DFT results

Q: What does r2SCAN+rVV10 give for the BiSc2Sb (10-11) surface (P63/mmc) (top layer a half-occupied layer of Sb, then Bi)?
A: The specific surface energy is 1.12 J/m^2.

Task: estimate the r2SCAN result for the tau-Co21Nb2B6 (1 1 1) surface (top layer 3 Co, then 3 Co and 3 B).
Answer: work function φ 4.48 eV

Task: estimate the r2SCAN with HSE06 band edges result for indium on the magnesium site in InMg2CuS4 (I-42m) (remark: further charges may be stable).
Answer: unpaired electron number in the q = +1 state 0.00 and unpaired electron number in the q = 0 state 1

Task: estimate the HSE06 result for a magnesium–fluorine defect pair (Mg_Ti–F_O) in rutile (TiO2) (remark: sensitive to the host's soft mode).
Answer: defect magnetic moment μ in the q = -1 state 0 μB

Task: estimate the HSE06 result for Sr on Hf's site next to Sr on Hf's site in HfO2 (Pca21).
Answer: pair binding energy (positive if bound) for EF at midgap -0.61 eV, pair binding energy (positive if bound) for EF at the CBM -0.61 eV and pair binding energy (positive if bound) for neutral defects 0.24 eV

Task: estimate the HSE06 result for a substitutional holmium impurity at the sodium site in Na2LuMoO8P (Ibca) (remark: 4f levels left out).
Answer: (2+/+) thermodynamic transition level above the valence band edge 4.22 eV, (2+/+) thermodynamic transition level below the conduction band edge 1.50 eV, (+/0) thermodynamic transition level above the valence band edge 4.78 eV and donor ionization energy (+/0) 0.93 eV

Q: What does r2SCAN+rVV10 with HSE06 band edges give for a substitutional magnesium impurity at the thulium site in TmCsS2 (R-3m) (in the growth environment that most promotes this defect)?
A: The defect formation energy ΔHD,q (q = +1, EF = EV) is 1.12 eV, the defect formation energy ΔHD,q (q = 0, EF = EV) is 1.43 eV and the defect formation energy ΔHD,q (q = -1, EF = EV) is 2.02 eV.

Task: estimate the r2SCAN+rVV10 result for MgSr2I6 (C2/m).
Answer: formation energy per atom -1.67 eV/atom

Q: What does r2SCAN give for the (111) surface of Ti6Ni7Al16 (Fm-3m) (ending in 3 Ti over 3 Al and, on the other side, ending in 3 Al over Ni4Al2)?
A: The γ_avg is 1.87 J/m^2 and the mean tensile surface stress τ (in-plane average) is 2.1 N/m.

Task: estimate the HSE06 result for the Fe2Ba3Ge4O14 (1 0 0) surface (C2) (top layer a half-occupied layer of BaFe2, then 2 O, from the bulk band edges).
Answer: valence band maximum below the vacuum level 5.12 eV

Task: estimate the r2SCAN+rVV10 result for the (001) surface of Cu2HgGeTe2Se2 (C2) (ending in half a plane of Hg over Te).
Answer: outward shift δz of outer Hg atoms with respect to mid-slab -1.19 angstrom

Q: What does r2SCAN+rVV10 give for the Sn2Cd2SbP3 (1 0 0) surface (C2) (top layer a half-occupied layer of SbP, then Sn)?
A: The γ_avg is 0.70 J/m^2 and the mean tensile surface stress τ (in-plane average) is 1.2 N/m.

Q: What does r2SCAN+rVV10 give for the Bi3Ba5O (1 0 1) surface (I4/mcm) (top layer a half-occupied layer of Ba, then Bi, pattern: 1 of 2 that end so, from the bulk band edges)?
A: The valence band maximum below the vacuum level is 2.43 eV.

Task: estimate the r2SCAN with HSE06 band edges result for Nb on Mo's site in K5Na3Mo4O16 (P1) (site 1a at 0.01 1.01 0.72) (remark: further charges may be stable).
Answer: (+/-) thermodynamic transition level above the valence band edge 2.09 eV and (+/-) thermodynamic transition level below the conduction band edge 3.79 eV

Task: estimate the r2SCAN result for the RuCa4O6 (01-12) surface (R-3c) (top layer a half-occupied layer of Ca, then O) (remark: The ionisation energy lies outside the usual range, so it may be wrong).
Answer: specific surface energy 1.46 J/m^2

Task: estimate the r2SCAN+rVV10 result for AlYC (Cmcm).
Answer: layer exfoliation energy 221.3 meV/Å², exfoliation energy 632 meV per atom, density of states D(EF) of the free-standing layer 0.20 per eV per atom, monolayer band overlap 0.14 eV and work function W of the 2D sheet 4.57 eV